When an O atom (neighbours Ga at 1.83 Å (which has 4 O), In at 2.03 Å (5 O), In at 2.24 Å (6 O)) in amorphous InGaO_x (In/Ga = 1/1) (sample 5, generated by quenching, no defect introduced, smeared by 1 eV, energy axis anchored to the peak position measured for ZnO) is calculated with LAK with a full core hole on r²SCAN geometries (remark: not checked against measurements; a learned potential made the glass), the σ_peak (O K-edge absorption, 1st of 2 peaks) is 1.15 Mb and the O K-edge absorption cross section at the 2nd of 2 peaks is 0.44 Mb.
We ran DD-r²SCAN on S on O's site next to a vacancy of Hf in monoclinic HfO2 (P21/c) (in its lowest form at each charge) (remark: not checked against measurements) and found that its V_rel (q = -4, EF = VBM) is 10.9 Å³, its ΔV_rel (q = -4, EF = EC) is 5.9 Å³, its sensitivity of the defect formation energy to biaxial tensile strain in the (001) plane, charge state -4, electron chemical potential at the VBM is -319 meV/% and its formation energy change per unit tensile strain under [100] uniaxial stress, q = -4, EF at the valence band maximum is -190 meV/%.
We ran GGA-PBEsol on Li+Ti co-substituted GaN in the zinc blende structure (cation site fractions: Li 12.5%, Ti 25%) (stress-free, Ga₃₀Ti₁₂Li₆N₄₈ SQS supercell, one configuration) (remark: not checked against measurements) and found that its a lattice parameter is 4.525 Å.
When the aqueous conversion of [ReO3(H2PO4)(H2O)2] (distorted octahedral, singlet, ligand bound by 1 phosphoryl O, protonated at phosphoryl O ×2) to [ReO3(H2PO4)(H2O)] (trigonal bipyramidal, singlet, ligand bound by 1 phosphoryl O, protonated at phosphoryl O ×2) (balanced by liquid water; ligand, in any protonation state: phosphate) is calculated with LC-ωPBE-D3(BJ)/SMD//B3LYP-D4 with no outer waters (remark: not checked against measurements), the standard-state Gibbs free energy change (25 °C) is 7.9 kJ/mol.
When the reaction SiHCl2* → SiCl2* + H* (decomposition of an adsorbed fragment; the group's H moves to a surface Si atom that is three or more bonds from its site, and its Si atom bonds to a surface Si atom that is two bonds from its site) at the two atoms of one dimer (Si-SiHCl2 and Si-H) on Si(001)-(2×1), bare except at the reaction site (A = 2.36 nm² per surface cell) is calculated with rev-vdW-DF2//r²SCAN+rVV10 (remark: not checked against measurements; the reference surface relaxed to a lower form), the reaction energy ΔE is -0.77 eV.
We ran HSE06 hybrid DFT on Ca on Ga's site next to Cd on Ga's site in wurtzite GaN (P63mc) (in its lowest form at each charge) (remark: the spin is unsure; a charge isn't stable at this strain; not checked against measurements) and found that its strain-induced shift in formation energy under +2% in-plane biaxial strain on (001), q = +1, EF = E_VBM is -801 meV.
When the ligand transfer O* + SOBr2 → O-SOBr* + Br*, which hands Br to a top Si atom (originally bonded to 4 O) on a-SiO₂ with free OH at 1.4 per nm² (surface area of 1.45 nm² per cell) is calculated with r²SCAN+rVV10 (remark: one patch of a glass that a learned potential made; the site is in a strained three-membered ring; the surface is metastable, as it has a lower form), the bromine-silicon distance in the transition-state geometry, for the bond that forms is 2.43 Å, the sulfur-oxygen distance in the transition-state geometry, for the bond that forms is 2.22 Å, the sulfur-bromine distance in the transition-state geometry, for the bond that breaks is 2.45 Å and the lower bound on the imaginary-mode wavenumber of the transition state is 160 1/cm.
When As incorporated on the Ge sublattice next to N incorporated on the O sublattice (AsGe–NO) in rutile GeO₂ (charge +1, spin 1/2, about Cs symmetry, nucleus: O with 3 Ge at 1.87 to 1.92 Å, 2.68 Å from the atom with the most spin, mean of 2 alike) is calculated with HSE06 hybrid DFT, the ¹⁷O HFC principal value Aii (lowest in magnitude) is 0.76 MHz, the ¹⁷O principal hyperfine coupling constant (middle by magnitude) is 1.10 MHz, the ¹⁷O principal hyperfine coupling constant (largest in magnitude) is -6.60 MHz and the core-polarisation term of the isotropic ¹⁷O HFCC is 1.63 MHz.
We ran DD-r²SCAN on Os incorporated on the Mg sublattice (OsMg) in magnesium oxide (MgO) (net spin moment: 0 μB for charge 0, 1 μB for charge -1) (remark: from an extrapolated curve; such values missed their lab check) and found that its reorganization energy in charge state -1, from the optimized geometry of charge state 0 is 1.97 eV and its Huang–Rhys factor S for relaxation in charge state -1 from the geometry of charge state 0 is 33.
We ran r²SCAN+rVV10 on rescaled rev-vdW-DF2 geometries on an atomic O adlayer on the Co/Si-terminated CoSi(100) surface (5.1 O atoms per nm²) (remark: the same calculation in rev-vdW-DF2 missed its lab check on pure metals; the slab may have a lower magnetic state; the clean slab may be magnetic) and found that its mean adsorption energy per O atom, O taken from gaseous H₂O minus H₂, negative if exothermic is -0.35 eV.
We ran LAK on r²SCAN geometries on a Zn atom (bonded to 5 O; 2.47 Å from the defect) at interstitial H (charge +1; as a hydroxyl; nearest metals Zn at 2.4 Å, Zn at 2.4 Å, Zn at 2.5 Å, Zn at 2.6 Å and In at 2.8 Å) in amorphous InZnO_x (In/Zn = 1/2) (remark: such values missed their lab check; a learned potential made the glass) and found that its nuclear quadrupole coupling constant C_Q of ⁶⁷Zn is -9.0 MHz.
When the reaction PbCl* + F* + HCl(g) → PbCl2* + HF(g) at a top Pb atom (originally bonded to 7 F) on β-PbF2(111) (1.35 nm² cell) is calculated with r²SCAN+rVV10 (remark: not checked against measurements; may include a rearrangement of the surface), the reaction energy ΔE for taking up the ligand is -0.29 eV.
We ran r²SCAN+rVV10//rev-vdW-DF2 on AlH3(N(CH3)3) adsorbed on Al/Cu-terminated η2-CuAl(001) (axes b < c < a) (remark: the same calculation in rev-vdW-DF2 missed its lab check on binding energies) and found that its ΔG of adsorption at 200 °C and a pressure of 10 Pa, harmonic adsorbate model is -1.07 eV, its ΔG of adsorption at 300 °C and a pressure of 10 Pa, harmonic adsorbate model is -0.79 eV and its ΔG of adsorption at 400 °C and a pressure of 10 Pa, harmonic adsorbate model is -0.51 eV.
When an O atom (bonded to 2 Ga and 1 Zn at 1.81 to 2.08 Å) in amorphous GaZnO_x (Ga/Zn = 5/1) (melt-quench model no. 6, without defects) is calculated with r²SCAN with semicore states (remark: such values missed their lab check; a learned potential made the glass), the ¹⁷O quadrupolar coupling constant C_Q is 4.66 MHz.
When the elementary step SiH₂N(C(CH₃)(NCH₃))(CH₃)* → SiH₂* + Me-amd* on Ni/Si-terminated NiSi(010), axis setting b < a < c (Me-amd: N,N'-dimethylacetamidinate) is calculated with harmonic transition-state theory on optB88-vdW//rev-vdW-DF2 (remark: the same calculation in rev-vdW-DF2 missed its lab check on barriers), the log10 kf(200 °C) in s⁻¹ is 8.2, the log10 kf(300 °C) in s⁻¹ is 9.0, the log10 kf(400 °C) in s⁻¹ is 9.6 and the log10 of the reverse rate constant in s⁻¹ at 300 °C, per site at unit coverages is 2.1.
When HCl-dosed hydroxylated m-ZrO₂(001), 7.5 bridging OH/nm² before dosing and 3.7 HCl/nm² adsorbed (surface area of 1.07 nm² per cell) is calculated with r²SCAN+rVV10, the surface-modification-induced change in vacuum level relative to the electrostatic potential at the slab center is 1.30 eV.